Computed values

## Ti(N(CH3)2)Cp adsorbed on Si-terminated C49-TiSi2(021) (axes a < c < b)
rev-vdW-DF2 results
remark: some starts fell apart, so it may be short-lived
closest Ti(ads)–Si(surf) contact: 2.60 Å
shortest Ti-Ti bond length at the adsorbate/surface interface: 2.94 Å
closest N(ads)–Si(surf) contact: 1.85 Å
internal Ti-N bond length of the adsorbate: 2.27 Å
internal C-N bond length of the adsorbate: 1.48 Å
longest intra-adsorbate Ti-C bond length: 2.44 Å